Q: What does r²SCAN give for a Zn atom (with a share of the trapped electrons; neighbours O at 1.95 and 2.27 Å; H at 1.75 Å; nearest metal Ga at 2.32 Å; 1.75 Å from the defect) at an O vacancy holding one H (charge -1; as H on metal; the missing O was bonded to 1 In and 2 Zn; nearest metals Zn at 1.9 Å, In at 2.4 Å, Zn at 2.8 Å, Ga at 3.2 Å and Ga at 3.4 Å) in amorphous InGaZnO4 of low density (5.24 g/cm³) (remark: such values missed their lab check; a learned potential made the glass; metals trap two of the electrons, and in HSE06 such forms are almost never as stable as charge +1; the sign means little, as η is near 1)?
A: The nuclear quadrupole coupling constant C_Q of ⁶⁷Zn is 33.5 MHz and the quadrupolar asymmetry is 0.94.